ZrSiTe [P4/nmm], -0.5% biaxial strain in the (100) plane by PBE+D3(BJ) (remark: without LO-TO splitting) => highest-frequency Γ mode without LO–TO splitting 343 1/cm